B3 AlSb, Al-site Mg by HSE => distance from the Mg atom to its nearest neighbour, Sb (charge 0) 2.73 Å, displacement of the Mg atom from the lattice site (charge 0) 0.03 Å
methylated amorphous SiO2 (a model of SiOCH), with 2.8 Si-CH3 and 1.4 OH per nm², reaction PH2(tBu) → C4H10P* + H* (by P-H scission, with the H going to the surface's O, opening one of the surface's Si-O bonds; PH2(tBu) = (tert-butyl)phosphine), 1.45 nm² cell by optB88-vdW//r2SCAN+rVV10 (remark: r2SCAN+rVV10 missed its lab check on barriers; one patch of a glass that a learned potential made; the slab may have a lower form) => activation barrier (from the adsorbed state) 3.01 eV, transition-state energy (relative to the separated reactants) 2.19 eV
amorphous In-Zn oxide (In:Zn = 1:3), O atom (bonded to 4 Zn; 3.09 Å from the defect) at an O vacancy (charge +2; the missing O was bonded to 1 In and 3 Zn; nearest metals Zn at 1.9 Å, In at 2.6 Å, Zn at 2.7 Å, Zn at 2.7 Å and Zn at 3.1 Å) by r²SCAN (remark: not checked against measurements; a learned potential made the glass; without the cell's charged background, about 0.2 eV higher per unit of positive charge; with the core hole its sign may differ) => initial-state O 1s binding-energy shift (relative to its element's mean in the defect-free film) 0.57 eV, initial-state O 1s binding-energy shift (relative to the same atom without the defect) 0.09 eV
BSG dielectric containing four boron atoms per 15 silicon atoms (represented by Si₃₀B₈O₇₂), reaction B-O + NH3 → B-NH2 + H-O of one molecule with one B-O bond, one typical scissile bond of 1.36 Å, first coordination shell of the attacked B: 3 O, of the leaving O: 1 B and 1 Si subtending 125° by r2SCAN on r2SCAN+rVV10 geometries (remark: the same calculation in r2SCAN+rVV10 missed its lab check on reaction energies; the glass is a bond-switching model) => reaction energy (from the free gas and the empty glass, negative if favourable) 0.34 eV
substitutional Nb on the Mo site with an adjacent H adatom in freestanding single-layer 2H-MoTe₂ by rev-vdW-DF2 (remark: the same atoms are lower as another defect; not checked against measurements) => binding energy (positive if they attract) (between neutral defects) 1.14 eV
the gas-phase reaction W(NtBu)2Br2 → W(NtBu)2Br + Br by ωB97M(2)//PBE0-D3(BJ) => bond dissociation enthalpy at 298 K 389.5 kJ/mol
HfO2 in Pca21, Lu on Hf's site, net spin 2 μB at charge +1 and 1 μB at charge 0 by HSE (remark: the same atoms are lower as another defect; such values missed their lab check) => effective phonon energy (charge +1, along the +1/0 configuration coordinate) 25 meV, relaxation energy (charge 0, from the geometry of charge +1) 1.32 eV, Huang Rhys factor (charge 0, from the geometry of charge +1) 40, effective phonon energy (charge 0, along the +1/0 configuration coordinate) 29 meV
gaseous Cu(OH)(dmap)⁻, singlet, rearranged, anion of: (1-dimethylamino-2-propoxo)(hydroxo)copper by ωB97X-D3(BJ) => zero-point energy 4.989 eV
Ti(CH3C(CH2)CH3)(N(CH3)2)2Cl adsorbed on Al-terminated Al3Ti(110) by rev-vdW-DF2 => net Bader charge on the adsorbate -2.34 e, work function change on adsorption (one adsorbate per 1.87 nm²) -0.42 eV, highest harmonic wavenumber of the adsorbate 3024 cm-1
Ru(dmbd)(CO)3 adsorbed on Ru(0001) precovered with 7.5 H per nm², 1.59 nm² cell, dmbd: 2,3-dimethylbutadiene by r2SCAN+rVV10//rev-vdW-DF2 (remark: the same calculation in rev-vdW-DF2 missed its lab check on clean surfaces; a ligand is bound by another atom than usual; an adsorbed state may be short-lived) => change in adsorption energy from the clean surface (positive if weaker) 0.29 eV
bare r-TiO₂(110) (r = rutile), ligand transfer O* + SO2Cl2 → O-SO2Cl* + Cl*, which hands Cl to a top Ti atom (originally bonded to 5 O), 1.15 nm² slab cell by r2SCAN+rVV10 (remark: sensitive to the slab's thickness) => Bader charge of the reacting Ti atom at the transition state 2.34 e, Bader charge of the reacting O atom at the transition state -1.07 e, Bader charge of the reacting S atom at the transition state 2.92 e, Bader charge of the reacting Cl atom at the transition state -0.44 e
the gas-phase dissociative electron attachment e⁻ + Zn(O2CH) → Zn + O2CH⁻ by r2SCAN-D4//ωB97X-D3(BJ) (remark: not checked against measurements) => thermochemical threshold energy at 0 K -1.10 eV
Si(110) with H termination away from the reaction site, reaction Ge2H6(g) → Ge2H5* + H* (dissociative adsorption) at two top atoms that surface each other across a trough (bare Si and bare Si), in-plane supercell area 1.25 nm² by r2SCAN+rVV10 => length of the new Ge-Si bond in the product 2.39 Å, length of the new H-Si bond in the product 1.49 Å
dangling bond on a twofold-coordinated N atom (two Si neighbors) close to the SiO₂/Si₃N₄ interface, 6.0 Å into the a-Si₃N₄ from interface 2 by r²SCAN (remark: one site in one model; the same calculation in HSE06 missed its lab check) => effective correlation energy U (charge 0) 1.47 eV
amorphous InGaZnO₄ (a-InGaZnO₄), O atom (bonded to 1 In, 1 Ga and 2 Zn; 3.90 Å from the defect) at interstitial H (charge -1; as a hydroxyl; nearest metals Ga at 2.6 Å, Zn at 2.6 Å, Zn at 2.8 Å, In at 2.9 Å and In at 3.1 Å) by r²SCAN (remark: such values missed their lab check; a learned potential made the glass; metals trap two of the electrons, and in HSE06 such forms are almost never as stable as charge +1) => quadrupole coupling C_Q of ¹⁷O 3.07 MHz, field-gradient asymmetry η 0.73
ethanethiol/Rh(111) adsorption system with a bare substrate surface, adsorbed as the whole molecule, 1.01 per square nanometre by r2SCAN+rVV10 (remark: this method missed its lab check; at best metastable, as a reacted form is lower in r2SCAN+rVV10) => adsorption energy (negative if bound) -1.81 eV
the reaction Al(acac)(CH3)* → Al(acac)* + CH3* on Mo(110), acac: acetylacetonate by RPBE//rev-vdW-DF2 => activation barrier from the adsorbed reactant 1.36 eV
In-Ga-Zn oxide (amorphous, 1:4:1 metal atomic ratio), Ga atom (bonded to 5 O and 1 H; to 6 O without the defect; 1.99 Å from the defect) at an O vacancy holding one H (charge +1; as H on metal; the missing O was bonded to 3 Ga; nearest metals Ga at 1.8 Å, Ga at 2.0 Å, Ga at 2.1 Å, Ga at 2.8 Å and Ga at 3.4 Å) by r²SCAN (remark: not checked against measurements; a learned potential made the glass; without the cell's charged background, about 0.2 eV higher per unit of positive charge; with the core hole its sign may differ) => initial-state Ga 1s binding-energy shift (relative to its element's mean in the defect-free film) 0.17 eV, initial-state Ga 1s binding-energy shift (relative to the same atom without the defect) 0.51 eV
wurtzite GaN containing 25 at.% scandium relative to total cations, Ga₃₆Sc₁₂N₄₈ SQS (one configuration), (0001) film strained biaxially by -1%, homogeneous +P to -P or reverse switching through the layered hexagonal structure by DFT-LDA (remark: not checked against measurements) => switching barrier 438.7 meV per formula unit, energy of the reversed state relative to the start, with the dopants left in place 1.7 meV per formula unit
bilayer of H-WSTe (S-W-Te from the bottom) on WSe2 in AbA BcB stacking, atomic planes listed from the bottom, A/B/C for anions, layers strained to share one in-plane unit cell by DFT-LDA (remark: not checked against measurements) => valence band maximum relative to the vacuum above -3.805 eV, conduction band minimum relative to the vacuum above -3.301 eV
hydroxylated (0001)-oriented wurtzite ZnO surface with 5.6 × 10¹⁴ bridging OH/cm², band of the bend of OH bonded to three Zn (the lower in wavenumber of 2 such; one mode per cell) at the reacting site after the step O-H* + SiMe3(NMe2) → O-SiMe3* + HNMe2, 1.1 nm² per periodic cell by rev-vdW-DF2 (remark: such values missed their lab check in r2SCAN+rVV10; the slab has an unscreened polarization field; the product may have lower forms) => harmonic wavenumber 520 cm-1
gaseous Al(vinyl)Cl, name: chloro(vinyl)aluminium by PBE0-D3(BJ)//ωB97X-D3(BJ) (remark: not checked against measurements) => vertical ionization energy 7.91 eV, adiabatic ionization energy 7.05 eV, vertical electron affinity 1.06 eV, adiabatic electron affinity 1.56 eV, anion vertical detachment energy 1.95 eV
reaction Ti(N(CH3)2)4* → Ti(N(CH3)2)3* + N(CH3)2* on Si-terminated C54-TiSi2(111) by harmonic transition-state theory on RPBE//rev-vdW-DF2 => log10 of the backward rate constant in s⁻¹ (300 °C, per site at unit coverages) 8.0, log10 of the reaction probability per collision from the gas (300 °C) -16.2
freestanding (001)-oriented monoclinic ZrO₂ (P21/c) thin film with a thickness of 8 cation layers, exchange of one O for 2 F on both faces, 2 per face per 27 Å² cell by r2SCAN+rVV10 (remark: the same calculation in HSE06 missed its lab check; the k-mesh can miss a band edge) => ionisation energy (from the bulk band edge, mean of both faces) 9.34 eV